Simulation summary

Calculations on BiNbO4 in Imm2 with r²SCAN yield a calculated band gap Eg of 3.53 eV. Measurements on BiNbO4 (phase not stated) find a band gap of 3.5 eV.

Calculations on Ag4NiTe4 in Pca21 with r²SCAN+rVV10 yield a calculated band gap Eg of 0.00 eV.

Calculations on AlSI in Pca21 with rev-vdW-DF2 yield a calculated band gap Eg of 2.97 eV.

Calculations on Na3FeAs2 in Ibam with HSE06 yield a calculated band gap Eg of 1.32 eV.

With r²SCAN+rVV10, we obtain for Zn2InCrS5 in Pc a calculated band gap Eg of 1.51 eV.

Calculations on TiMoSi2 in Cm with r²SCAN yield a calculated band gap Eg of 0.00 eV.

With r²SCAN, we obtain for Ti5Co2Pd13 in P4/mmm a calculated band gap Eg of 0.00 eV.

Calculations on ZrOSe in R-3m with HSE06 yield a calculated band gap Eg of 2.09 eV.

With HSE06, we obtain for MnSc2O4(OH) in P1 a calculated band gap Eg of 2.83 eV.

Calculations on germylpotassium in Pnma with r²SCANh yield a calculated band gap Eg of 3.45 eV.

With r²SCAN, we obtain for BiReO4 in Cmcm a calculated band gap Eg of 0.00 eV.

Calculations on Ga2AlB3 in Immm with r²SCAN yield a calculated band gap Eg of 0.00 eV.

With HSE06, we obtain for Ir3InB2 in P-62m a calculated band gap Eg of 0.00 eV.

With DD-RSH-CAM, we obtain for potassium monoxide in C2/m a calculated band gap Eg of 1.03 eV.

Calculations on KTeCl6 in C2/c with HSE06 yield a calculated band gap Eg of 0.62 eV.

Calculations on Cu2TiTe2 in P-3m1 with HSE06+D3 yield a calculated band gap Eg of 1.37 eV.

Calculations on CaBe3O4 in Ama2 with HSE06 yield a calculated band gap Eg of 5.64 eV.

Calculations on diarsenic pentoxide in P4_12_12 with HSE06 yield a calculated band gap Eg of 3.66 eV.

With r²SCAN, we obtain for Ti2SiO6 in P1 a calculated band gap Eg of 2.62 eV.

With HSE06, we obtain for rhenium mononitride in P6_3/mmc a calculated band gap Eg of 0.00 eV.

With r²SCAN+rVV10, we obtain for AgZn2InS4 in P-3m1 a calculated band gap Eg of 0.32 eV. When Ag0.5In0.5ZnS2 (alloy) is measured, the optical gap is 1.95 eV (solid solution of ZnS and AgInS2).

With r²SCAN, we obtain for Sr2AlSbO5 in P4/nmm a calculated band gap Eg of 3.00 eV.

Calculations on 4H-AlN in P63mc with HSE06 yield a calculated band gap Eg of 5.31 eV. Experimentally, AlN (4H, P63mc) has a band gap of 5.9 eV (film, 298 K, approximate value, epitaxial layer on 4H-SiC, reflectance spectra).

With HSE06, we obtain for tantalum orthoborate in I4_1/a a calculated band gap Eg of 4.76 eV.